DFT results

Formula, Space group, Functional, Shear modulus μ [GPa], E-modulus [GPa]
Ta2Fe3Ge (tantalum iron germanide), "P6_3/mmc, #194", r²SCAN+rVV10, 110, 278
BaLu2O4, Pnma, DFT (r2SCAN), 71, 181
La2NiP (lanthanum nickel phosphide), "Cmcm, #63", r²SCAN+rVV10, 28, 73
Cs2Mo4O13 (cesium molybdenum oxide), "P-1, #2", r²SCAN+rVV10, 13, 35